Calculated properties

cleavage of adsorbed HI into coadsorbed H and I on an Mo(110) surface with a preexisting I coverage of 6.2 nm⁻², 1.12 nm² surface supercell
functional: harmonic transition-state theory on optB88-vdW//rev-vdW-DF2
remark: the same calculation in rev-vdW-DF2 missed its lab check on clean surfaces' barriers; any barrier to entering the layer is left out
log10 γ (reaction probability per gas-phase collision with the surface, no blocking by the layer, 300 °C): -0.6

Al at the Σ19 (331)[1-10] symmetric tilt grain boundary in fcc Cu, substituting for Cu 2.3 Å from the boundary plane, one solute atom per 1.11 nm²
functional: r²SCAN
remark: this method missed its lab check
E_seg vs. substitutional solute in bulk Cu (E_seg < 0: segregation favored): -0.12 eV

H-transfer step from adsorbed RhH(PF3) to the Rh(111) surface, RhH(PF3)* → Rh(PF3)* + H*
functional: harmonic transition-state theory on RPBE//rev-vdW-DF2
log10 of the backward rate constant in site⁻¹ s⁻¹ at 300 °C and unit coverages: 12.4

slab model of the orthorhombic Pca21 ZrO2 (111) surface (free-standing, 5 cation layers), polar axis along c, 3 H2O adsorbed on each surface per 46 Å² cell
functional: PBEsol on r²SCAN+rVV10 geometries
remark: not checked against measurements; includes the effect of the field from its faces' net charge
slab energy in excess of the bulk crystal and free H2O at 0 K, divided by the total area of both surfaces: -0.004 J/m2
total energy referenced to the bulk monoclinic (P21/c) crystal and isolated H2O molecules at T = 0 K: 51.2 meV per cation

N3≡Ga• dangling bond near the Al2SiO5/GaN(0001) interface, 0.9 Å into the GaN from interface 1, the Ga face, (0001), of GaN against Al2SiO5, total charge 0, reaction: Ga• + HF → Ga-F + H
functional: r²SCAN
remark: one path at one site in one model; not checked against measurements
back-reaction barrier, E_b,rev: 0.67 eV

methylated amorphous SiO2 (a model of SiOCH), with 2.8 Si-CH3 and 1.4 OH per nm², reaction O-H* + HfCl4 → O-HfCl3* + HCl at a full inhibitor layer of butylphosphonic acid (bound by BuPO3H2 + OH* → PC4H10O3* + H2O; 0.7 per nm²), 1.45 nm² cell
functional: rev-vdW-DF2//r²SCAN+rVV10
remark: not checked against measurements; one patch of a glass that a learned potential made; the slab may have a lower form
transition-state energy relative to the separated reactants: 0.27 eV
activation energy from the adsorbed state: 1.71 eV
E_TS(inhibited) − E_TS(uninhibited), each at its best site: 0.49 eV
final-state energy with products adsorbed, relative to reactants at infinite separation: 0.01 eV
ΔE_r for non-interacting reactants going to non-interacting products: 0.31 eV

amorphous In-Ga-Zn oxide (In:Ga:Zn = 2:1:2), O atom (bonded to 1 In, 1 Ga and 2 Zn at 1.93 to 2.11 Å), defect-free, quenched sample 3
functional: LAK on r²SCAN geometries
remark: such values missed their lab check; a learned potential made the glass
NQCC C_Q for ¹⁷O: 2.06 MHz

substitutional Ru on Al sites at the (112)[1-10] symmetric tilt grain boundary of θ-phase CuAl2, one solute per 0.83 nm² of boundary area
functional: RPBE
remark: not checked against measurements; a lower, rearranged form isn't counted
segregation energy at the most stable site, relative to a substitutional site in bulk CuAl2 (negative = favorable segregation): -1.09 eV